Computed values

We ran PBEsol on HSE06 geometries on the La–Y complex (La(Zr)–Y(Zr)) in monoclinic zirconia (P21/c) (charge -1, spin 1/2, about C1 symmetry, nucleus: Zr with 7 O at 2.04 to 2.34 Å, 4.02 Å from the atom with the most spin) (remark: this charge is never the stable one; the isotropic part lacks core polarization) and found that its ⁹¹Zr anisotropic hyperfine coupling constant b (A∥ = a + 2b) is -4.23 MHz.
We ran optB86b-vdW on a bilayer of BiTeBr (Te-Bi-Br from the bottom) in AbC BcA stacking (registry given bottom first, anions in caps) (remark: not checked against measurements) and found that its calculated band gap E_g is 1.01 eV.
We ran transition-state theory with Eckart tunneling on PBE0-D3(BJ)//ωB97X-D3(BJ) on the gas-phase protolysis SiH2IN(CH3)2 + HI → SiHI2N(CH3)2 + H2 (remark: the same calculation in ωB97M-V missed its lab check on rates) and found that its log10 k at 100 °C (high-pressure limit, k in cm³ molecule⁻¹ s⁻¹) is -29.0, its log10 k at 200 °C (high-pressure limit, k in cm³ molecule⁻¹ s⁻¹) is -25.6, its log10 k at 300 °C (high-pressure limit, k in cm³ molecule⁻¹ s⁻¹) is -23.3 and its log10 k at 400 °C (high-pressure limit, k in cm³ molecule⁻¹ s⁻¹) is -21.7.
We ran PBEsol on HSE06 geometries on the Lu–Zr complex (Lu(Hf)–Zr(Hf)) in m-hafnium oxide (0 charge state, S = 1/2, symmetry close to C1) and found that its summed spin population Σρ(Hf) is -0.04 electrons, its summed spin population Σρ(Lu) is 0.01 electrons, its summed spin population Σρ(O) is 1.03 electrons and its summed spin population Σρ(Zr) is 0.00 electrons.
We ran RPBE on rescaled r2SCAN geometries on Al3Zr (I4/mmm) (D023 structure) (remark: not checked against measurements) and found that its area-normalized bulk ballistic conductance G_bal/A along [1-1-1] at room temperature is 0.305 ×10¹⁵ S/m².
When the reaction Si-O + H2S → Si-SH + H-O of one molecule with one Si-O bond in glassy La2Si2O7 (single site picked for low TS energy, d(Si–O) = 1.61 Å, attacked Si coordination 4 O, leaving O coordination 1 Si + 2 La, angles to the bond at that O = 99°, 109°) is calculated with r2SCAN+rVV10 (remark: this method missed its lab check on reaction energies; a learned potential made the glass; other bonds change too; the search is unsure in glasses with a metal; the attacked bond doesn't fully break), the reaction energy ΔE referenced to the isolated molecule and the bare glass, negative if favorable is 0.75 eV.
When In on Ga's site next to interstitial O in beta-Ga2O3 (C2/m) (charge -1, spin 1/2, on the Ga site with 6 O at a mean 2.00 Å, about C1 symmetry, nucleus: O with 3 Ga at 1.80 to 1.97 Å, 4.54 Å from the atom with the most spin) is calculated with DD-PBE0 on HSE06 geometries (remark: this charge is never the stable one), the ¹⁷O hyperfine coupling (A_xx + A_yy + A_zz)/3 is -7.90 MHz, the electron–nuclear dipolar coupling constant T for ¹⁷O (A∥ = A_iso + 2T) is -2.65 MHz, the ¹⁷O NQCC is 6.40 MHz and the Voronoi atomic spin population ρ is 0.014 electrons.
We ran PBE0-D3(BJ) on r2SCAN+rVV10 geometries on the reaction Ta-N + HBr → Ta-Br + H-N of one molecule with one Ta-N bond in glassy Ta3N5 (one typical site with d(Ta–N) = 2.04 Å, CN(attacked Ta) = 5 N, CN(leaving N) = 4 Ta, ∠Ta–N–Ta = 97°, 98° and 140° to this bond) (remark: a learned potential made the glass; the molecule splits at another bond first; the attacked bond doesn't fully break) and found that its calculated supercell band gap at Γ in the product state is 2.64 eV.
When HCOOH* → HCOO* + H* on Ru(0001) precovered with 5.9 CO/nm² (supercell area of 1.02 nm²) is calculated with RPBE//rev-vdW-DF2, the reverse barrier referenced to the products adsorbed separately is 1.09 eV and the TS energy shift, covered minus clean surface, gas-referenced is 0.31 eV.
We ran LAK on r2SCAN geometries on an O atom (bonded to 4 Zn; to 5 Zn without the defect; 3.00 Å from the defect) at an O vacancy holding two H (charge +2; as one H on metal and a hydroxyl; the missing O was bonded to 1 Ga and 3 Zn; nearest metals Ga at 1.7 Å, Zn at 2.1 Å, Zn at 2.1 Å, Zn at 2.3 Å and Zn at 3.4 Å) in amorphous gallium zinc oxide with an atomic Ga:Zn ratio of 1:5 (remark: such values missed their lab check; a learned potential made the glass; the sign means little, as η is near 1) and found that its ¹⁷O NMR quadrupolar coupling parameter C_Q is -1.84 MHz.
When Ir at an interstitial site (Ir(i)) in 4H-silicon carbide (P63mc) (4H polytype, charge 0, spin 1/2, about C1 symmetry, nucleus: C with 3 Si at 1.77 to 2.08 Å and 1 Ir at 1.93 Å, with the most spin) is calculated with PBEsol on HSE06 geometries, the A_iso(¹³C) is 37.0 MHz, the b(¹³C) (where A∥ = a + 2b) is 27.3 MHz and the Voronoi atomic spin population ρ is 0.301 electrons.
We ran r2SCAN+rVV10 on a slab model of the tetragonal ZrO2 (101) surface (P42/nmc, free-standing, 6 cation layers) (Miller indices based on a 3.6 × 3.6 × 5.2 Å unit cell, unpassivated, 2 Dy_Zr + 1 V_O per 45 Å² cell, Dy in the first subsurface cation layer) (remark: not checked against measurements) and found that its mean change on doping in the bond vectors of cation layer 1, counted from the face near the dopants is 0.53 Å, its mean change on doping in the bond vectors of cation layer 2, counted from the face near the dopants is 0.31 Å, its mean change on doping in the bond vectors of cation layer 3, counted from the face near the dopants is 0.10 Å, its mean change on doping in the bond vectors of cation layer 4, counted from the face near the dopants is 0.04 Å, its mean change on doping in the bond vectors of cation layer 5, counted from the face near the dopants is 0.02 Å and its mean change on doping in the bond vectors of cation layer 6, counted from the face near the dopants is 0.01 Å.
We ran DD-PBE0 on HSE06 geometries on Pb at the Si position (Pb(Si)) in beta-silicon nitride (charge -1, spin 1/2, about Cs symmetry, nucleus: Pb with 4 N at 2.12 to 2.15 Å, part of the defect and with the most spin) (remark: this charge is never the stable one; the isotropic part lacks core polarization) and found that its Fermi-contact hyperfine coupling of ²⁰⁷Pb is 33812 MHz and its anisotropic ²⁰⁷Pb hyperfine constant b (A∥ = a + 2b) is -32.4 MHz.
When an O atom (bonded to 1 Zn at 1.98 Å and 3 Hf at 2.06 to 2.55 Å; 2.1 Å from the defect's centre; 1.8 Å into the amorphous HfO2 from the interface) at an O vacancy (charge 0; 0.1 Å into the amorphous HfO2 from the interface) in a stack of amorphous HfO2 on an amorphous In3GaZn2O8 substrate is calculated with r2SCAN ΔSCF on HSE06 geometries (remark: atoms' shifts narrowly missed their lab check; one small model of the interface), the O 1s binding energy shift relative to the average inside the defect-free amorphous HfO2 is 0.15 eV.
When Ru at the Ti position (Ru(Ti)) in titanium disilicide (Cmcm) (chemical-potential range limited by precipitation of the pure elements or by vacancies forming spontaneously, without other compounds as competing phases) is calculated with optB86b-vdW on r2SCAN geometries (remark: not checked against measurements), the solution energy of Ru under Ti-rich conditions, relative to bulk Ru is 2.00 eV and the solution energy of Ru under Si-rich conditions, relative to bulk Ru is 0.31 eV.
When Au interstitial migration in niobium nitride (P-6m2) is calculated with r²SCAN, the Bader atomic charge of gold in the transition-state configuration is -0.28 e, the μ(Au) at the transition state is 0 μB, the saddle-point relaxation volume is 31.2 Å^3, the d_min(Au-N) at the TS is 1.98 Å and the d_min(Au-Nb) at the TS is 2.38 Å.
We ran PBEsol on the titanium aluminum carbide Ti2AlC (P63/mmc) (Mₙ₊₁AXₙ structure, (0001) plane sheared along [1-100], remaining stresses relaxed to zero) (remark: the same calculation in r2SCAN missed its lab check) and found that its ideal shear strength (ISS) taken as the first peak in true stress is 9.34 GPa.
When substitutional As on the Ga site near the interface of Al2O3 on cation-terminated In0.5Ga0.5As(001) (interface 1 (Al2O3 on the upper cation-terminated (001) face of In0.5Ga0.5As), 6.5 Å into In0.5Ga0.5As, bonded to 4 As) is calculated with r²SCAN (remark: one site in one model; the same calculation in HSE06 missed its lab check), the effective U for charge state 0 is 0.99 eV.
We ran r2SCAN+rVV10 on antipolar orthorhombic (Pbca) ZrO2 with Ga on 6.25% of the cation sites and compensating vacancies on 1.56% of the O sites (clamped to the polar phase's (111) plane at -2% biaxial strain, in its own lowest orientation, one quasi-random Zr30Ga2O63 cell) and found that its effective CN of Ga is 5.6, its average bond length l_av of Ga is 2.015 Å, its effective CN of Zr is 6.7, its average bond length l_av of Zr is 2.132 Å, its effective CN of O is 3.4 and its average bond length l_av of O is 2.122 Å.
When gaseous Si(OH)(OtBu)2 (name: bis(tert-butoxo)(hydroxo)silicon) is calculated with binary-encounter-Bethe (BEB) theory on Hartree-Fock orbitals with an ωB97M-V threshold (remark: this method missed its lab check), the peak electron-impact total ionization cross section (TICS) is 27.6 Å².
We ran HISS on the B–Fe complex (B(Ga)–Fe(Ga)) in wurtzite gallium nitride (P63mc) (total magnetic moment 5 μB for q = 0 and 4 μB for q = -1) (remark: such values missed their lab check) and found that its classical (Franck-Condon) emission energy for radiative electron capture at charge 0 is 0.82 eV, its vertical photoionization energy for electron emission from charge state -1 is 2.08 eV, its vertical luminescence energy for valence-band hole capture, initial defect charge -1 is 1.98 eV and its vertical photoionisation energy for hole release from charge state 0 is 3.23 eV.
We ran r²SCAN on a Zn atom (bonded to 4 O; 3.36 Å from the defect) at interstitial H (charge -1; as a hydroxyl; nearest metals Zn at 2.3 Å, Zn at 2.4 Å, Ga at 2.7 Å, Zn at 2.9 Å and Ga at 3.0 Å) in a-In–Ga–Zn–O with cation ratio In:Ga:Zn = 2:1:3 (remark: not checked against measurements; a learned potential made the glass; it may ionize in a larger cell; metals trap two of the electrons, and in HSE06 such forms are almost never as stable as charge +1; without the cell's charged background, about 0.2 eV higher per unit of positive charge; with the core hole its sign may differ) and found that its Zn 1s binding energy shift in the initial-state approximation, relative to the Zn mean in the pristine film is 0.07 eV and its defect-induced initial-state shift in the Zn 1s binding energy of the same atom is -0.07 eV.
We ran ωB97X-V on the product complex of the gas-phase ligand exchange WH2(O)F2 + BH3 → WH3(O)F + BH2F (singlet) and found that its distance between the B and F atoms that become bonded in the reaction is 1.35 Å and its MBO(B–F) for the bond formed during the reaction is 1.16.
We ran r²SCAN on interstitial N in Ni3Al (Pm-3m) (most stable site, N next to 6 Ni, N taken from NH3 with release of H2) (remark: not checked against measurements; run without spin, though r2SCAN would give the crystal moments) and found that its solution energy without ZPE correction is 0.72 eV and its solution energy E_sol including zero-point energy is 0.32 eV.